DFT results

Q: What does r2SCAN+rVV10 give for tetragonal-phase Hf₀.₅Zr₀.₅O₂ (P42/nmc) with substitutional nitrogen on 3.12% of the anion sublattice and 1.56% of oxygen sites left empty as compensating vacancies (clamped to the polar phase's (001) plane at 0% biaxial strain, in its own lowest orientation, one quasi-random Hf16Zr16O61N2 cell)?
A: The mean bond distance of N to its bonded neighbours is 2.161 angstrom.